* BaGeP2 (I-42d): HSE calculated smallest direct gap 1.475 eV